Simulation summary

Q: What does r²SCAN+SOC give for neutral Vac_Pd (next to 3 Ag, 6 Pd and 5 Sc) in Sc₃Pd₄Ag [R-3m] (32-atom supercell, elemental reference states) (remark: doubtful)?
A: The E_f is 1.46 eV.

Task: estimate the HSE06 hybrid DFT result for ordered CuI₀.₅Cl₀.₅ [P-4m2] (remark: doubtful: the pseudopotential, basis or grid may have caused an error).
Answer: calculated bandgap 1.89 eV

Q: What does r²SCAN+rVV10 give for Fe substituting for Ta (site 2 of 2) in 4Hb-TaSe2 [P63/mmc] (1 in 12)?
A: The a is 3.451 Å, the c is 25.36 Å, the ⟨d⟩ from the doped site to its 6 NNs is 2.470 Å and the relative change in mean atomic volume is -0.694 %.

Q: What does DFT (PBEsol) give for CsRbK2Sr4Bi4 [I4mm]?
A: The formation energy from the elements is -0.69 eV/atom.